| Compound | Space group | System | Functional | Ionisation energy [eV] |
|---|---|---|---|---|
| hydrophilite (calcium chloride) | - | (010) surface, 16.0-Å-thick slab | HSE06@PBE | 8.8 |
| ordered In0.5Ga0.5Sb | P3m1 | (11-20) surface, 8.9-Å-thick slab | GGA-PBEsol | 4.8 |